Q: What does r²SCAN give for (H3O)BF4 in No. 2?
A: The r2SCAN Eg w/o SOC is 8.87 eV.

Task: estimate the r²SCAN result for SnH6C2OSF2 in P-1.
Answer: r2SCAN Eg w/o SOC 4.39 eV

Q: What does r²SCAN give for C18H16FNO in P21?
A: The r2SCAN Eg w/o SOC is 3.31 eV.

Task: estimate the r²SCAN result for WO(SO4)2 in No. 14.
Answer: r2SCAN Eg w/o SOC 4.23 eV

Q: What does r²SCAN give for RaSr4Se5 in No. 12?
A: The r2SCAN Eg w/o SOC is 2.59 eV.

Task: estimate the r²SCAN result for YSc(BO3)2 in No. 148.
Answer: r2SCAN Eg w/o SOC 5.16 eV

Task: estimate the r²SCAN result for PtBr2Cl2 in Cmmm.
Answer: r2SCAN Eg w/o SOC 0.69 eV

Q: What does r²SCAN give for PtS2Cl6 in No. 2?
A: The r2SCAN Eg w/o SOC is 2.03 eV.

Task: estimate the r²SCAN result for NaPdBr5 in No. 15.
Answer: r2SCAN Eg w/o SOC 0.06 eV

Q: What does r²SCAN give for SiO2 in R-3?
A: The r2SCAN Eg w/o SOC is 6.44 eV.
As measured, SiO2 (quartz, P3121) has a band gap of 9.0 eV (approximate).

Task: estimate the r²SCAN result for SrTiV2O8 in C2/m.
Answer: r2SCAN Eg w/o SOC 2.72 eV

Q: What does r²SCAN give for BaSr3N2H2 in No. 8?
A: The r2SCAN Eg w/o SOC is 1.86 eV.